| Formula | Symmetry | Case | Method | Remark | On-site force constant (stiffest axis, with all other atoms held) [eV/Å²] | On-site force constant (middle axis, with all other atoms held) [eV/Å²] | On-site force constant (softest axis, with all other atoms held) [eV/Å²] |
|---|---|---|---|---|---|---|---|
| 2H-MoS2 | P63/mmc | N on S's site next to Se on S's site, 2H polytype, at the measured lattice, charge 0, C1 symmetry, atom: the defect's N, with 3 Mo as neighbours | r2SCAN | - | 16.6 | 15.4 | 15.1 |
| HfZrO4 | Pc | N on O's site next to Si on Hf's site, polar orthorhombic phase, Hf and Zr in alternate (001) planes, charge -1, at a 4-fold site of O, C1 symmetry, atom: the defect's N, with 1 Si, 2 Zr, 1 Hf and 6 O as neighbours | r2SCAN | - | 39.5 | 15.5 | 12.7 |
| baddeleyite-type HfO2 | - | Ta-for-Hf substitution neighboring a Si-for-Hf substitution, charge 0, C1 symmetry, atom: the defect's Si, with 3 O as neighbours | r2SCAN | - | 33.3 | 25.5 | 20.4 |
| w-AlN | - | Al self-interstitial, charge +3, Cs symmetry, atom: the defect's Al, with 5 N and 5 Al as neighbours | r2SCAN | - | 27.2 | 17.2 | 15.9 |
| diamond-cubic Ge | - | Si substitutional neighboring a B substitutional, at the measured lattice, charge -1, C3v symmetry, atom: the defect's B, with 1 Si and 3 Ge as neighbours | r2SCAN | - | 11.9 | 10.3 | 10.3 |
| zinc-blende GaAs | F-43m | Si on Ga's site next to a vacancy of As, charge 0, Cs symmetry, atom: the defect's Si, with 3 As as neighbours | r2SCAN | - | 8.08 | 7.57 | 6.23 |
| zinc-blende InP | F-43m | O on P's site, charge 0, Td symmetry, atom: the defect's O, with 4 In as neighbours | r2SCAN | may depend on the cell's size and k-points | 3.45 | 3.42 | 3.39 |
| bixbyite In2O3 | - | Zr-for-In substitution neighboring a N-for-O substitution, charge 0, C1 symmetry, atom: the defect's N, with 1 Zr and 3 In as neighbours | r2SCAN | - | 22.0 | 13.9 | 11.1 |